First-principles data

We ran PBE+D3(BJ) on W2MoPtTe8 (tungsten molybdenum platinum telluride) in Pm (remark: doubtful: the cell and its end members may not have kept one structure) and found that its ΔH_mix relative to WMoTe4 (P21/m) and WPtTe4 (P21/m) is 36.27 meV/atom.